C$_{2}$CuN$_{2}$Se$_{2}$ in C2/m, monoclinic | r²SCAN+D3(BJ)-ATM | net magnetization 0.11 μB per atom
Nb2MnIr3 in Cmmm, spins 120° spiral | DFT-PBEsol | net magnetization 0.00 μB per atom
hexagonal Laves phase Mn$_{2}$Co$_{3}$Ge in P6$_{3}$/mmc, hexagonal, under biaxial strain of -1.5% in the (11$\bar{2}$0) plane, other dimensions fixed | DFT-PBEsol | net magnetization 1.58 μB per atom
Pb2MnO3 in P-3m1 | rMS-RPBEl | net magnetization 0.67 μB per atom